First-principles data

rhombohedral Au6Zn8Ga (R-3) by HSE → calculated band gap 0.0 eV
BaPtGa3, (100)-oriented film, thickness ~11 Å, Al replacing the outermost Ga atoms by r²SCAN → calculated band gap 0.0 eV
tetragonal TaW4Mo4(100) (I4/mmm), thickness t = 9.5 Å by GGA-PBEsol → calculated band gap 0.0 eV
SrCuMnSe3 (Cmcm), (110) surface, 11.2 Å film by HSE → calculated band gap 0.0 eV